Q: What does DFT (PBEsol) give for V₂CuAuSe₄ in P-6m2 (at p = 15 GPa)?
A: The density of states within about 0.2 eV of the Fermi energy is 0.401 states/eV per atom.

Q: What does DFT (PBE) give for Cu₃Co₅ in P-6m2?
A: The density of states within about 0.2 eV of the Fermi energy is 0.827 states/eV per atom, the spin polarization ratio near the Fermi energy is -60.76 % and the largest atomic spin magnetic moment is 1.658 Bohr magnetons.

Q: What does DFT-LDA give for VYSe₂Te₂ in P-6m2 (at the lattice parameters of ScVSe₂Te₂)?
A: The density of states within about 0.2 eV of the Fermi energy is 0.688 states/eV per atom, the spin polarization ratio near the Fermi energy is -14.56 % and the largest atomic spin magnetic moment is 1.281 Bohr magnetons.

Q: What does DFT (PBE) give for RuNi in R-3m?
A: The density of states within about 0.2 eV of the Fermi energy is 1.309 states/eV per atom and the mean Fermi speed is 3.707 10⁵ m/s.

Q: What does DFT (PBE) give for L12 Pd3Au in Pm-3m?
A: The density of states within about 0.2 eV of the Fermi energy is 1.290 states/eV per atom, the mean Fermi speed is 2.844 10⁵ m/s, the G_Hill is 46.57 GPa, the E_VRH is 127.5 GPa, the elastic stiffness coefficient c11 is 196.7 GPa and the elastic stiffness coefficient c12 is 144.3 GPa.

Task: estimate the r2SCAN meta-GGA result for Al (aluminum) in Fm-3m (fcc (A1) input geometry).
Answer: density of states within about 0.2 eV of the Fermi energy 0.366 states/eV per atom, mean Fermi speed 14.92 10⁵ m/s, G_Hill 41.18 GPa, E_VRH 107.7 GPa and ΔE vs. HCP -36.95 meV atom⁻¹
In experiments on it, the shear modulus is 26 GPa (fcc) and the Young's modulus is 70.6 GPa.

Task: estimate the DFT (PBE) result for ZnPb₂S₂Se in P-3m1 (remark: doubtful).
Answer: density of states within about 0.2 eV of the Fermi energy 0.022 states/eV per atom

Q: What does optB86b-vdW give for Pb₂ScSbS₆ in Fm-3m?
A: The density of states within about 0.2 eV of the Fermi energy is 0.336 states/eV per atom.

Task: estimate the DFT-LDA result for LaNiSnH2 in P63/mmc.
Answer: density of states within about 0.2 eV of the Fermi energy 0.368 states/eV per atom

Task: estimate the LDA (VWN) result for FePdCo in P-3m1.
Answer: density of states within about 0.2 eV of the Fermi energy 0.975 states/eV per atom, spin polarization ratio near the Fermi energy -59.45 % and largest atomic spin magnetic moment 2.797 Bohr magnetons

Q: What does PBE+D3(BJ) give for CdSnP₂ (cadmium tin phosphide) in R3m (uniaxial strain ∥ [1-100]: -2.4%, transverse dimensions constant)?
A: The density of states within about 0.2 eV of the Fermi energy is 0.120 states/eV per atom.

Task: estimate the DFT (PBE) result for rock-salt yttrium arsenide in Fm-3m.
Answer: density of states within about 0.2 eV of the Fermi energy 0.113 states/eV per atom, G_Hill 52.34 GPa, E_VRH 128.1 GPa, elastic stiffness coefficient c11 181.3 GPa, elastic stiffness coefficient c12 25.26 GPa and elastic stiffness coefficient c44 39.86 GPa